Computed values

When the etch step (*NH)SiF2(CH3) + H2O(g) → *NH2 + SiF2(CH3)(OH)(g) (H2O breaking the last Si-N back bond) on α-cristobalite SiO2(101) with 4.9 single silanols per nm² (1.63 nm² cell) is calculated with r²SCAN+rVV10, the Si-O distance at the transition state (a bond that the reaction forms) is 1.89 Å, the N-H distance at the transition state (a bond that the reaction forms) is 1.28 Å, the oxygen–hydrogen separation in the transition state for the bond that breaks is 1.24 Å, the silicon–nitrogen separation in the transition state for the bond that breaks is 1.85 Å and the lower bound on the magnitude of the TS imaginary frequency is 1105 cm^-1.